Simulation summary

Sr6Si2O (P21/c), (10-1) surface, ending in Sr over Sr and Sr by r2SCAN -> unoccupied surface-state position below the conduction band edge 0.12 eV, mean tensile surface stress (τ_11 + τ_22)/2 1.2 N/m
La3CuSiS7 (P6_3, No. 173), Mg substitutional on Cu by HSE06 -> ε(0/+) − E_v 2.61 eV, E_c − ε(0/+) 0.06 eV
MgGeP2 (I-42d), P vacancy by r²SCAN with HSE06 band edges (remark: further charges may be stable) -> ZPL energy for hole capture by the -1 charge state 1.09 eV, lattice relaxation energy for hole capture by the -1 charge state 0.24 eV, average phonon energy for hole capture in charge state -1 25 meV, lower bound on the HR factor for hole capture at charge -1 9.6, classical energy barrier for hole capture by multiphonon emission at charge -1 0.77 eV, PL peak position for radiative hole capture by the -1 charge state 0.86 eV
BaSr15 (P4/mmm), (114) surface, ending in BaSr15 over BaSr15 by r2SCAN -> mean tensile surface stress (τ_11 + τ_22)/2 0.0 N/m
monoclinic ZrO2 (P21/c), Nb on Zr's site next to Sc on Zr's site by HSE06 -> magnetic moment (q = +1) 1 μ_B, magnetic moment (q = 0) 0 μ_B, magnetic moment (q = -1) 1 μ_B, magnetic moment (q = -2) 2 μ_B
zinc oxide ZnO2 (Pa-3, No. 205), (100) slab, top layer O, then Zn by r2SCAN -> surface energy per unit area 0.80 J/m2
Cd2P2O7 (P-1, No. 2), (001) slab, top layer 2 O, then CdO by r2SCAN -> theoretical surface gap 2.99 eV
Ga7BN8 (Cm, No. 8), (010) slab, top layer Ga3BN4, then N and, on the other side, top layer N, then Ga4N2 by r2SCAN -> surface energy γ̄ (mean of top and bottom surfaces) 1.64 J/m2, unoccupied surface-state position below the conduction band edge 0.17 eV, average isotropic surface stress (positive = tensile) -0.6 N/m
aluminum fluoride AlF3 (P4/nmm, No. 129), Al self-interstitial by DD-RSH-CAM -> ε(2+/3+) − E_v 8.75 eV, E_c − ε(2+/3+) 6.54 eV, ε(+/2+) − E_v 8.79 eV, E_c − ε(+/2+) 6.50 eV, ε(0/+) − E_v 11.70 eV, E_c − ε(0/+) 3.59 eV
α-BeI2, Ga substitutional on Be, assuming phase equilibrium with the bulk decomposition products by r²SCAN+rVV10 with HSE06 band edges -> E_f(q = +1, E_F = E_VBM) -0.59 eV, E_f(q = 0, E_F = E_VBM) 1.52 eV, E_f(q = -1, E_F = E_VBM) 3.84 eV
lutetium bismuth oxide LuBiO3 (C2/c, No. 15), Bi monovacancy by r²SCAN with HSE06 band edges (remark: further charges may be stable) -> ε(−/+) − E_v 1.04 eV, E_c − ε(−/+) 3.06 eV, ε(2−/−) − E_v 1.13 eV, E_c − ε(2−/−) 2.97 eV, ε(3−/2−) − E_v 1.24 eV, E_c − ε(3−/2−) 2.86 eV
CuIn3P2Te2 (P-4m2), Fe on Cu's site by r²SCAN+rVV10 with HSE06 band edges -> N_unpaired (q = +1) 4, N_unpaired (q = 0) 3
delta′-SrSiO3 (P2_1/c, No. 14), interstitial H atom by r²SCAN with HSE06 band edges -> ε(−/+) − E_v 4.35 eV, E_c − ε(−/+) 2.16 eV
MnCo4Al5 intermetallic (P4/mmm, No. 123), (100) slab, top layer MnCo4, then 5 Al by r2SCAN -> work function 4.16 eV
AgCu2PSe4 (I-42m, No. 121), Zn substitutional on Cu by HSE06 (remark: further charges may be stable) -> ε(0/+) − E_v 1.24 eV, E_c − ε(0/+) 0.01 eV
BxMo1−xP (x = 0.969) (F-43m, No. 216), randomly mixed alloy by r2SCAN -> mean magnitude of m_s(Mo) inside atomic spheres 0.51 μ_B